Ni2 Si4 Sr1 (#70) by GGA-PBE → heat of formation -0.28 eV/atom
Ge1 N4 Si2 (#6) by GGA-PBEsol → hole effective mass (harmonic mean over directions) 1.140 mₑ